With DFT-r2SCAN, we obtain for Ni2Ba2Ge2N (space group C2/m, no. 12) an occupation n_4p per Ge atom of 3.2, an occupied Ge 4p band centre relative to EF of -2.55 eV, an occupation n_2p per N atom of 4.4 and an occupied N 2p band centre relative to EF of -4.16 eV. Calculations on HfBaSeS2 (space group P4/mmm, no. 123) with r2SCAN+rVV10 yield an occupation n_5p per Ba atom of 6.0, a Ba 5p-band center vs. VBM (occupied states) of -13.06 eV, an occupation n_5d per Hf atom of 2.8, an occupation n_4p per Se atom of 4.9, a Se 4p-band center vs. VBM (occupied states) of -2.38 eV and an occupation n_3p per S atom of 4.9.